DFT results

Compound	Symmetry	Functional	Result
K4O4Pt	I4/m, #87	r2SCAN meta-GGA	absolute local spin moment on Pt including SOC 0.58 μB; absolute local spin moment on O including SOC 0.22 μB; net spin moment with SOC 1.75 μB per formula unit
Cl8Cu2OsTl	P-1, #2	r2SCAN+U+rVV10	absolute local spin moment on Cu including SOC 0.24 μB; absolute local spin moment on Os including SOC 1.15 μB
O4PbPu	Pbcm, #57	r2SCAN meta-GGA	absolute local spin moment on Pu including SOC 1.71 μB; net spin moment with SOC 1.88 μB per formula unit
Cr2TaO6	P-31m	r2SCAN+U	absolute local spin moment on Cr including SOC 2.15 μB; net spin moment with SOC 5.00 μB per formula unit
Ce2Ge4IrPd	Amm2, #38	r2SCAN meta-GGA	absolute local spin moment on Ce including SOC 0.91 μB
CeCmZr2O7	Imma, #74	r2SCAN+U	absolute local spin moment on Ce including SOC 0.92 μB; Cm-site μ_spin magnitude (incl. SO coupling) 6.19 μB
BaF6HgLi	P312, #149	r2SCAN meta-GGA	absolute local spin moment on Hg including SOC 0.30 μB; net spin moment with SOC 0.97 μB per formula unit
NaCeIrH6	F-43m	r2SCAN meta-GGA	absolute local spin moment on Ce including SOC 1.15 μB
CsNpSiS4	P-1	r2SCAN+rVV10	absolute local spin moment on Np including SOC 3.56 μB
TlCu6O8I	Fm-3m	r2SCAN meta-GGA	absolute local spin moment on Cu including SOC 0.43 μB; absolute local spin moment on O including SOC 0.15 μB; net spin moment with SOC 3.93 μB per formula unit
B2PuRh3	P6/mmm, #191	r2SCAN meta-GGA	absolute local spin moment on Pu including SOC 4.74 μB
Sr2NiWO6 (strontium nickel tungstate)	I4/m, #87	r2SCAN+U	absolute local spin moment on Ni including SOC 1.71 μB
Ba3Mn2O9Pt	R-3m, #166	r2SCAN+U	absolute local spin moment on Mn including SOC 2.59 μB
IrLiO6Yb2	P21/c, #14	r2SCAN meta-GGA	absolute local spin moment on Yb including SOC 0.75 μB; absolute local spin moment on Ir including SOC 0.77 μB; absolute local spin moment on O including SOC 0.11 μB
BaBr2EuI2	P2/c, #13	r2SCAN+rVV10	absolute local spin moment on Eu including SOC 6.88 μB; net spin moment with SOC 6.98 μB per formula unit
GaMn2Ta	Fm-3m, #225	r2SCAN meta-GGA	absolute local spin moment on Mn including SOC 3.12 μB; absolute local spin moment on Ta including SOC 0.81 μB; net spin moment with SOC 5.02 μB per formula unit